Computed values

With r2SCAN+D3(BJ), we obtain for triclinic MoSe6V2 (P-1) (C2/m configuration) a volume of 20.2 A^3/atom.

With vdW-DF3-opt2, we obtain for rhombohedral Au2CTi2 (R-3m) a volume of 14.6 A^3/atom.

With DFT-PBEsol, we obtain for FePt5 (Cmmm) a volume of 14.6 A^3/atom.

Calculations on tetragonal CoTa4W5 (P4/mmm) with DFT-PBEsol yield a volume of 15.9 A^3/atom.